Simulation summary

Compound & Symmetry & System & Method & Remark & Result \\
\hline
Heusler InPd$_2$Sc & Fm-3m, #225 & structure optimized with r2SCAN & r2SCAN with spin–orbit coupling & the lattice has imaginary phonons at 295 K in one or more functionals & ρ₀λ product (constant mean free path approximation) 10.0 ×10⁻¹⁶ Ω m² \\
the aqueous cleavage of the Ge-O bond of GeCl(OH)2-OGeH3 (a cluster model of GeO2) by acid hydrolysis with H3O⁺ & - & 3 further explicit waters, etchant at 1 mol/L, associative path & PBE0-D3(BJ)/SMD//B3LYP-D4 & this method missed its lab check & Gibbs energy change ΔG for forming the prereaction complex from the separated reactants at 25 °C 22.2 kJ/mol; relative Gibbs energy of TS1 (Ge-O bond forming and H transfer, 25 °C, separated reactants taken as zero) 47.1 kJ/mol; Gibbs free energy at 25 °C of adduct intermediate Int1 referenced to the infinitely separated reactants 37.8 kJ/mol; relative Gibbs energy of TS2 (hydrogen transfer, 25 °C, separated reactants as zero) 38.7 kJ/mol; free energy of intermediate 2 (an adduct) with respect to the isolated reactants at 25 °C 38.2 kJ/mol; relative Gibbs energy of TS3 (Ge-O scission, 25 °C, separated reactants = 0) 51.7 kJ/mol \\
bare α-Al2O3(0001) & - & ligand transfer O* + SiF4 → O-SiF3* + F*, which hands F to a top Al atom (originally bonded to 3 O), 1.37 nm² cell & RPBE//r2SCAN+rVV10 & not checked against measurements & adsorption energy of the unreacted molecule (negative = exothermic) -1.20 eV; reaction energy referenced to the separated reactants -2.08 eV \\
the gas-phase dissociative electron attachment e⁻ + Ir(CO)(CNMe) → Ir(CO) + CNMe⁻ (as loosely held pieces) & - & CNMe: methyl isocyanide & PBE0-D3(BJ)//ωB97X-D3(BJ) & not checked against measurements & thermodynamic threshold energy at 0 K 2.78 eV \\
Al & Fm-3m, #225 & freestanding NW (wire axis ∥ [100], D = 1.03 nm), 21 atoms per unit cell & r²SCAN & - & density of states at the Fermi level 0.664 states/(eV atom) \\
substrate-free Hf$_{0.5}$Zr$_{0.5}$O$_2$ film 2 cation layers thick, cut parallel to the (111) plane of the monoclinic P21/c crystal & - & layer-by-layer Hf/Zr alternation, 4 O per surface exchanged for F (2 F per O) in a 49 Å² cell & r2SCAN+rVV10 & not checked against measurements; it may have no barrier to the lower form; only metastable & effective coordination number CN_eff for cation plane 1, starting from the termination with the higher vacuum level 6.3; effective coordination number CN_eff for cation plane 2, starting from the termination with the higher vacuum level 6.3 \\
4-layer WS$_2$ van der Waals homostructure in AbA-CaC-AcA-CaC registry & - & stacking listed bottom to top, anions in uppercase & r2SCAN+rVV10 & not checked against measurements & calculated bandgap energy 1.28 eV \\
atomic H adsorbed on Ru/Si-terminated CsCl-type RuSi(110) precovered with 1.2 dmbd per nm² & - & 1.7 nm² cell, dmbd: 2,3-dimethylbutadiene & rev-vdW-DF2 & - & nearest-neighbour H_ads–Ru_surf distance 1.65 Å \\
clean Si(100)-p(2×2) with buckled dimers & - & Al atom (bonded to 3 N, and to Si of the surface) of intact adsorbed Al(NMe2)3, areal coverage of 0.85 per square nanometer & r2SCAN ΔSCF on r2SCAN+rVV10 geometries & its lab check passed, but had no case like this; its calibration, in a metal, may not carry over & Al 2p3/2 XPS binding energy referred to the vacuum level of the surface before adsorption and calibrated to a single measured peak 79.07 eV \\
Cl/Si(001)-(2×1) & - & reaction AsH3(g) + Cl* → AsH2* + HCl(g) (exchange with a surface group; the two bonds swap partners) at a surface Ge atom next to Ge, A = 2.36 nm² per surface cell & RPBE//r2SCAN+rVV10 & not checked against measurements; includes a rearrangement after desorption & energy of desorption of the gaseous product -0.98 eV \\
beta-Si3N4 & P63/m & Ge on Si's site, net spin 1 μB at charge -1 and 0 μB at charge -2 & HISS & one charge is never the lowest (negative U); it has rearranged away from the named sites; one vibration describes it poorly; such barriers missed their lab check, and real ones can be far lower & classical barrier for electron capture at charge state -1 (configuration-coordinate diagram) 0.59 eV; Marcus barrier for electron capture in charge state -1 0.00 eV; Marcus barrier for hole capture in charge state -2 0.44 eV \\
(101) surface of α-cristobalite SiO$_2$ with 4.9 Q³ silanols/nm² & - & band of the antisymmetric Zr-Cl stretch of Cl bonded to Zr (one mode per cell) at the reacting site after the step Hf-O-H* + ZrCl4 → Hf-O-ZrCl3* + HCl (earlier: HfCl4 binds at O-H and loses Cl as HCl, then H2O replaces the grafted group's Cl with OH, releasing HCl (three times)), in-plane cell area of 1.6 nm² & GGA-PBEsol & not checked against measurements; the product may have lower forms; rough, from few k-points & infrared band strength per cell, summed over the two in-plane axes 14 km/mol \\
clean Pt(111) & - & one impact of a neutral 14.3 eV Xe atom, approach at 45° from perpendicular, extrapolated incoming path passing two first-layer Pt atoms at 0.94 and 1.90 Å, target temperature 0 K, depth increasing inward from the highest host atom & r2SCAN molecular dynamics & one trajectory, not a mean & potential energy gain after 90.4 fs 3.92 eV; potential energy gain after 101.5 fs 5.11 eV; potential energy gain after 130.6 fs 3.53 eV; potential energy gain after 170.1 fs 3.10 eV; potential energy gain after 228.3 fs 3.52 eV; potential energy gain after 267.2 fs 3.13 eV \\
Sn_Ga with added H near the a-HfO$_2$/a-InGa$_3$Zn$_2$O$_8$ interface & - & within non-crystalline InGa$_3$Zn$_2$O$_8$, 2.6 Å from interface no. 1 & HSE & one site in one model; binding against interstitial H probably comes from the glass's unlike sites, not an attraction; includes a wider rearrangement of the stack; not checked against measurements & energy to release H to an interstitial site 4.9 Å into amorphous InGa$_3$Zn$_2$O$_8$, Fermi level at mid-gap of amorphous InGa$_3$Zn$_2$O$_8$ 0.38 eV \\
H$_3$O⁺-mediated Si–C bond hydrolysis in SiF$_3$–CH$_3$ (low-k SiCOH cluster model) in aqueous solution & - & 4 extra explicit H2O, [etchant] = 1 M, associative pathway & r2SCAN-D4/SMD//B3LYP-D4 & this method missed its lab check; probably too high, as the hydronium must stay beside the bond & Gibbs energy change ΔG for forming the prereaction complex from the separated reactants at 25 °C 28.9 kJ/mol; relative Gibbs energy of TS1 (Si-O bond forming and H transfer, 25 °C, separated reactants taken as zero) 67.1 kJ/mol; ΔG of the adduct intermediate with respect to the separate reactants at 25 °C 64.8 kJ/mol; Gibbs energy of the second transition state relative to the separated reactants (Si-O forms, Si-C breaks and H transfer, 25 °C) 151.5 kJ/mol; G$_{rel}$ of the product complex (25 °C, reference: infinitely separated reactants) -47.0 kJ/mol \\
gaseous V(O)Me & - & name: methyloxovanadium & PBE0-D3(BJ)//ωB97X-D3(BJ) & not checked against measurements & vertical ionization potential 8.16 eV; adiabatic ionisation potential (AIP) 7.79 eV; vertical electron affinity 1.15 eV; adiabatic electron affinity 1.25 eV; anion VDE 1.36 eV \\
amorphous Ga-Zn-O with Ga:Zn = 1:2 & - & O atom (of a hydroxyl; neighbours Zn at 1.89 Å (which has 4 O), Zn at 2.13 Å (6 O); H at 0.967 Å; 0.97 Å from the defect) at interstitial H (charge -1; as a hydroxyl; nearest metals Ga at 2.3 Å, Zn at 2.3 Å, Zn at 2.4 Å, Zn at 2.6 Å and Zn at 2.7 Å) & r²SCAN & not checked against measurements; a learned potential made the glass; metals trap two of the electrons, and in HSE06 such forms are almost never as stable as charge +1; includes a lasting rearrangement of the glass; without the cell's charged background, about 0.2 eV higher per unit of positive charge; with the core hole its sign may differ & O 1s binding energy shift in the initial-state approximation, relative to the O mean in the pristine film 0.00 eV; initial-state O 1s core-level binding energy shift relative to the same atom in the defect-free structure 0.10 eV \\
free-standing ZrO$_2$ slab (parent phase: polar orthorhombic Pca21, orientation: (101), cation layers: 12) & - & c-axis polarization, 1×2 surface periodicity, positive face gaining and negative face losing 1 O²⁻ per 74 Å² & r2SCAN+rVV10 & not checked against measurements & mean cation Bader charge Q$_B$ in cation layer 7 from the positively polarised surface 2.68 e; mean cation Bader charge Q$_B$ in cation layer 8 from the positively polarised surface 2.68 e; mean cation Bader charge Q$_B$ in cation layer 9 from the positively polarised surface 2.68 e; mean cation Bader charge Q$_B$ in cation layer 10 from the positively polarised surface 2.68 e; mean cation Bader charge Q$_B$ in cation layer 11 from the positively polarised surface 2.67 e; mean cation Bader charge Q$_B$ in cation layer 12 from the positively polarised surface 2.60 e \\
low-density a-InGaZnO$_4$ (ρ = 5.53 g/cm³) & - & O atom (bonded to 1 In, 1 Ga and 2 Zn at 1.85 to 2.28 Å), quenched structure 2, no defects & r2SCAN with semicore states & such values missed their lab check; a learned potential made the glass & ¹⁷O quadrupolar coupling constant C_Q -3.86 MHz \\
polar Pca2₁ phase of ZrO$_2$ with 6.25 cat.% Ti & - & (001) film, +2% epitaxial strain, one Zr$_{30}$Ti$_2$O$_{64}$ SQS supercell & r²SCAN & not checked against measurements & a-axis lattice parameter 5.394 Å; unit-cell edge b 5.154 Å; unit-cell edge c 5.037 Å \\
reaction Rh(acac)(CO)2* → Rh(CH3C(O)CHC(CH2)O)(CO)2* + H* on Rh(111) precovered with 5.1 H per nm² & - & 1.57 nm² cell, acac: acetylacetonate & RPBE//rev-vdW-DF2 & - & energy barrier for the surface reaction from the adsorbed initial state 0.62 eV; transition-state energy relative to the gas-phase reactant -0.05 eV; change in transition-state energy from the clean surface, with both energies relative to the gas 0.20 eV \\
baddeleyite-type HfO$_2$ & - & La substituting for Hf, charge state -1, free-carrier scattering neglected, defect concentration 1 × 10²⁰ cm⁻³ & r2SCAN + T-matrix and Boltzmann transport & this method missed its lab check on dopants that give free carriers; the defect's scattering is probably a little low; the host's anharmonic force constants fit less well than usual & mean defect scattering rate of 1.5 THz phonons 4.5 ns⁻¹; mean defect scattering rate of 2 THz phonons 17 ns⁻¹; mean defect scattering rate of 3 THz phonons 56 ns⁻¹; mean defect scattering rate of 4 THz phonons 63 ns⁻¹; mean defect scattering rate of 6 THz phonons 71 ns⁻¹; mean defect scattering rate of 8 THz phonons 110 ns⁻¹ \\
wurtzite Al$_{0.67}$Sc$_{0.33}$N doped with Ca on 6.25% of cation sites and charge-compensated by vacancies on 2.08% of the N sites & - & 0 GPa, Al$_{29}$Sc$_{16}$Ca$_3$N$_{47}$ quasirandom supercell, single configuration & HSE & this method missed its lab check & calculated bandgap energy (counting any defect levels) 3.47 eV \\
gas-phase ion-pair formation e⁻ + ZnMeBr → ZnMe⁺ + Br⁻ + e⁻ & - & - & B2GP-PLYP-D3(BJ)//ωB97X-D3(BJ) & not checked against measurements & thermodynamic threshold energy at 0 K 8.08 eV \\
a-In–Ga–Zn–O with cation ratio In:Ga:Zn = 2:1:1 & - & O atom (bonded to 2 In and 1 Ga at 1.79 to 2.13 Å), quenched structure 5, no defects & HSE06 on r2SCAN geometries & such values missed their lab check; a learned potential made the glass & ¹⁷O quadrupolar coupling constant C_Q 4.96 MHz \\
Cl_O defect in a-In-Ga-O (In/Ga = 1/5) & - & site: O, original first shell: 3 Ga at 1.91/2.06/2.07 Å + 1 In at 2.33 Å & HISS & a learned potential made the glass; not checked against measurements; one site in one model; includes a lasting rearrangement of the glass & O vacancy filling energy relative to ½Cl$_2$ (q = 0 empty, q = +1 filled, E$_F$ at the CBM, negative if exothermic) -1.58 eV; O vacancy filling energy relative to ½Cl$_2$ (q = +2 empty, q = +1 filled, E$_F$ at the CBM, negative if exothermic) -2.71 eV \\
InP & - & P self-interstitial, charge -1, atom: In with 4 P at 2.46 to 2.59 Å, 2.5 Å from the defect & PBEsol ΔSCF on r2SCAN geometries & such values missed their lab check, which had only other elements; one k-point can split like atoms by about 0.3 eV & ΔBE(In 3d) vs. defect-free bulk -0.56 eV \\
gas-phase DEA with rearrangement of the fragment anion (e⁻ + Cu(O$_2$CH)$_2$ → Cu(O$_2$CH)⁻ + O$_2$CH) & - & - & ωB97M-V//ωB97X-D3(BJ) & not checked against measurements & thermodynamic threshold energy at 0 K 2.40 eV \\
AlAs & - & Sb substituting for As, uncharged defects, concentration 1×10^20 cm^-3 & HSE06 (partly with r2SCAN force constants) + T-matrix and Boltzmann transport & the same calculation in r2SCAN missed its lab check & k$_L$ (T = 300 K, boundary scattering length 20 nm) 7.99 W m-1 K-1; k$_L$ (T = 300 K, boundary scattering length 100 nm) 18.3 W m-1 K-1; k$_L$ (T = 300 K, boundary scattering length 1000 nm) 35.3 W m-1 K-1 \\
regular O site near the interface between amorphous InGaZn$_4$O$_7$ and amorphous Al$_2$O$_3$ on top of it & - & 6.7 Å into the amorphous InGaZn4O7 from interface 2, total charge +1, reaction: O-H → H on another O, sought towards the channel's middle & r2SCAN + harmonic transition-state theory & one path at one site in one model; only H's modes are counted; no tunnelling; not checked against measurements & ratio of forward rate constants for H and D, k$_f$(H)/k$_f$(D), at 125 °C 3.1; ratio of forward rate constants for H and D, k$_f$(H)/k$_f$(D), at 400 °C 2.1 \\
4H-SiC & P63mc & Al on Si's site next to a vacancy of C, 4H polytype, charge 0, spin 1/2, on the hexagonal site of C and the quasi-cubic site of Si, about Cs symmetry, nucleus: Si with 3 C at 1.87 to 1.90 Å, 3.22 Å from the atom with the most spin, mean of 2 alike & HSE & the isotropic part lacks core polarization & A$_{iso}$(²⁹Si) -67.7 MHz; A$_{dip}$(²⁹Si) (A∥ = A$_{iso}$ + 2A_dip) -10.1 MHz \\
perovskite BaTiO3 with 1 Zr for Ti in 8 formula units & - & stress-free, space group R3m & DD-PBE0 on r2SCAN+rVV10 geometries & not checked against measurements & calculated bandgap energy 4.07 eV \\